First-principles data

We ran HSE06 hybrid DFT on a S substitutional on Si in B20 ruthenium monosilicide and found that its minimum S–Ru interatomic distance in charge state +2 is 2.28 Å, its magnitude of the S displacement from its lattice site for defect charge +2 is 0.09 Å, its minimum S–Ru interatomic distance in charge state +1 is 2.28 Å and its magnitude of the S displacement from its lattice site for defect charge +1 is 0.10 Å.